Simulation summary

We ran rev-vdW-DF2 on r2SCAN+rVV10 geometries on one triplet O2 molecule in low-density amorphous SiO2 (remark: not checked against measurements; the glass is a bond-switching model; the search can miss sites where the gas takes an electron or reacts) and found that its solution energy at the lowest site (from the free gas, negative if bound, median over 5 cells) is -0.22 eV.
We ran r2SCAN+rVV10 on one CH4 molecule in porous organosilicate glass (SiCOH) with a CH3:Si ratio of 2:3 (Si27C18O45H54 model) (remark: not checked against measurements; the glass is a bond-switching model) and found that its solution energy at the lowest site (from the free gas, negative if bound, median over 5 cells) is -0.25 eV and its solution energy at the lowest site with zero-point energy (from the free gas, negative if bound, median over 5 cells) is -0.21 eV.